According to r2SCAN meta-GGA, the (10-11) facet of CeZr6Sn16TcO48 (space group P3) has a surface energy γ of 1.18 J m⁻². At the r2SCAN meta-GGA level, the (021) surface of ScInF4 (space group Cmcm) (remark: perhaps lowered by a distortion) shows a surface energy γ of 0.32 J m⁻². At the r2SCAN+rVV10 level, the (001) facet of Rb3BAs2 (space group Immm) shows a surface energy γ of 0.25 J m⁻². According to r2SCAN meta-GGA, the (130) facet of Ta2WC3 (tantalum tungsten carbide) (space group Immm) has a surface energy γ of 1.46 J m⁻². At the r2SCAN+rVV10 level, the (211) surface of antiperovskite Sr3SnO (space group Pm-3m) shows a surface energy γ of 0.92 J m⁻². According to r2SCAN meta-GGA, the (310) facet of RaNbO3 (radium niobium oxide) (space group Pm-3m) has a surface energy γ of 1.34 J m⁻². At the r2SCAN+rVV10 level, the (0001) facet of SnV2I6 (tin vanadium iodide) (space group P-31m) shows a surface energy γ of 0.25 J m⁻². According to r2SCAN+rVV10, the (105) surface of beta-BaZn2As2 (space group I4/mmm) has a surface energy γ of 0.70 J m⁻². According to GGA-PBEsol, the (10-14) facet of Li2Ni2Ga2Si (lithium nickel gallium silicide) (space group R-3m) (no spin) has a surface energy γ of 0.98 J m⁻². According to r2SCAN meta-GGA, the (110) surface of L12 Cu3Ag (space group Pm-3m) has a surface energy γ of 1.46 J m⁻². At the r2SCAN meta-GGA level, the (11-23) facet of CoMnSnF6 (cobalt manganese tin fluoride) (space group R3) shows a surface energy γ of 0.39 J m⁻². According to r2SCAN+rVV10, the (210) facet of Cs5RbPtTe2 (cesium rubidium platinum telluride) (space group Pnma) has a surface energy γ of 0.30 J m⁻². At the r2SCAN meta-GGA level, the (100) facet of Mn3Co4Si (manganese cobalt silicide) (space group I4/mmm) shows a surface energy γ of 2.40 J m⁻². At the r2SCAN+U+rVV10 level, the (010) facet of Ni4(NO2)(NO3)7 (space group P1) shows a surface energy γ of 0.35 J m⁻². According to r2SCAN meta-GGA, the (110) facet of Ca3Ir4Ge13 (calcium iridium germanide) (space group Pm-3n) has a surface energy γ of 0.99 J m⁻². According to r2SCAN meta-GGA, the (010) facet of Ca3La2Te2O12 (space group P21/c) has a surface energy γ of 1.09 J m⁻². At the r2SCAN meta-GGA level, the (301) facet of Lu2InSi2 (lutetium indium silicide) (space group P4/mbm) shows a surface energy γ of 1.09 J m⁻². At the r2SCAN+rVV10 level, the (001) facet of K-Li-Ti-Ga compound KLi4Ti4Ga6 (space group P4/mmm) shows a surface energy γ of 0.24 J m⁻². At the r2SCAN meta-GGA level, the (012) surface of Tl9GaTi3O12 (space group P21) shows a surface energy γ of 0.17 J m⁻². According to r2SCAN+rVV10, the (110) facet of CdZn3Sn4N8 (cadmium zinc tin nitride) (space group P-4) has a surface energy γ of 1.83 J m⁻². According to r2SCAN meta-GGA, the (11-20) facet of Ta-Fe-Ir-Al compound TaFeIr2Al2 (space group P-3m1) has a surface energy γ of 2.14 J m⁻². At the r2SCAN meta-GGA level, the (001) facet of KInH4 (potassium indium hydride) (space group Pnma) shows a surface energy γ of 0.13 J m⁻². According to r2SCAN meta-GGA, the (001) surface of SrZrVGeO (space group P4/nmm) has a surface energy γ of 0.51 J m⁻². According to r2SCAN meta-GGA, the (110) surface of Nb10O23 (space group C2/m) has a surface energy γ of 0.85 J m⁻².